Computed values

The boron interstitial (B<sub>i</sub>) in fcc copper (in the most stable geometry along its diffusion pathway) was studied in r²SCAN (remark: the same calculation in PBEsol missed its lab check), where its one third of the trace of the isotropic elastic dipole tensor, Tr(P)/3 (positive if the defect expands the lattice) equals 10.1 eV.
the gas-phase dissociative ionization e⁻ + tBu-amd → CH3CNC(CH3)3⁺ + NtBu + 2 e⁻ (parent molecule: the neutral radical of the N,N'-di-tert-butylacetamidinato ligand) was studied in B2GP-PLYP-D3(BJ)//ωB97X-D3(BJ) (remark: not checked against measurements), where its thermochemical threshold at 0 K equals 8.17 eV.
the gas-phase reaction WCl(NMe2)5 → W(NMe2)5 + Cl was studied in a collision-limit estimate on PBE0-D3(BJ) (remark: not checked against measurements; the functionals disagree widely), where its upper bound on log10(k∞/s⁻¹) at 200 °C equals -20.7, its upper bound on log10(k∞/s⁻¹) at 300 °C equals -14.1 and its upper bound on log10(k∞/s⁻¹) at 400 °C equals -9.5.
An O atom (neighbours Ga at 1.84 Å (which has 4 O), Zn at 1.94 Å (4 O), Zn at 1.94 Å (4 O); 2.58 Å from the defect) at an O vacancy holding one H (charge -1; as H on metal; the missing O was bonded to 1 In and 2 Zn; nearest metals Zn at 1.9 Å, Zn at 2.3 Å, Zn at 2.9 Å, In at 2.9 Å and Zn at 3.3 Å) in amorphous In-Ga-Zn oxide (In:Ga:Zn = 1:1:2) was studied in HSE06 ΔSCF on r2SCAN geometries (remark: not checked against measurements; a learned potential made the glass; it may ionize in a larger cell; metals trap two of the electrons, and in HSE06 such forms are almost never as stable as charge +1; includes a lasting rearrangement of the glass; without the cell's charged background, about 0.2 eV higher per unit of positive charge), where its O 1s core-level shift (CLS) from the mean O binding energy in the pristine film equals 0.47 eV.
a free-standing (110) film of 8 cation layers cut from monoclinic (P21/c) HfO2 (with 1 × (O replaced by NH) on each face per 38 Å² cell) was studied in r2SCAN+rVV10 (remark: not checked against measurements), where its in-plane surface stress τ in the direction of the 5.25 Å cell vector (positive in tension) equals -3.02 N/m, its tension-positive surface stress at right angles to the cell's 5.25 Å side equals 1.46 N/m and its shear surface stress abs(f<sub>12</sub>) (axis 1 along the 5.25 Å lattice vector) equals 0.07 N/m.
Within r2SCAN+rVV10, Hf<sub>0.5</sub>Zr<sub>0.5</sub>O<sub>2</sub> (polar orthorhombic, Pca2_1) co-doped with Al on 3.12% and Y on 3.12% of cation sites, with charge-compensating vacancies on 1.56% of the O sublattice (zero stress, one Hf<sub>15</sub>Zr<sub>15</sub>AlYO<sub>63</sub> special quasirandom structure (SQS)) is found to have a crystal volume per cation-sublattice site of 33.69 Å^3 and a mean displacement of the anions along the polar axis from the cubic fluorite positions of 0.252 Å.
Within CCSD(T)//ωB97X-D3(BJ), the gas-phase dissociative ionization e⁻ + AlF3(OMe2) → AlF3 + Me2O⁺ + 2 e⁻ (remark: not checked against measurements) is found to have a thermochemical threshold at 0 K of 11.46 eV.
gaseous Ta(NEt)H3 (name: (ethylimido)trihydridotantalum) was studied in ωB97M-V//ωB97X-D3(BJ), where its nitrogen 2p content of the orbital vacated by vertical electron removal equals 54 %, its tantalum 5d content of the orbital vacated by vertical electron removal equals 23 %, its hydrogen 1s content of the orbital vacated by vertical electron removal equals 15 %, its carbon 2p content of the orbital vacated by vertical electron removal equals 5 % and its root-mean-square orbital radius r<sub>rms</sub> of the electron removed by vertical ionization equals 1.5 Å.